Calculated properties

When Hf5TaN6 (C2/m) is calculated with DFT (r2SCAN), the density of states at the Fermi level is 0.31 per eV per atom.
When CaMg2Ga6 (P6/mmm) is calculated with DFT (r2SCAN), the average volume per atom is 19.7 A^3/atom.
When WP2O7 (P21) is calculated with r²SCAN+U, the per-atom electron population of the occupied W(5d) states is 3.5, the tungsten 5d band centre (filled states only, valence band top at zero) is -4.02 eV, the per-atom electron population of the occupied P(3p) states is 1.1, the phosphorus 3p band centre (filled states only, valence band top at zero) is -7.26 eV, the per-atom electron population of the occupied O(2p) states is 5.0 and the oxygen 2p band centre (filled states only, valence band top at zero) is -4.88 eV.
When La2AgZn6 (Fm-3m) is calculated with DFT (r2SCAN), the unscreened Drude plasma energy is 3.46 eV, the lowest plasmon energy is 11.99 eV, the LSPR quality factor −ε′/ε″ (λ = 633 nm) is 0.75, the total solar absorptance of an opaque surface is 34 %, the daylight transmission at 10 nm thickness is 28 % and the mean imaginary dielectric constant ε₂ due to interband transitions at wavelengths of 800 to 2500 nm is 45.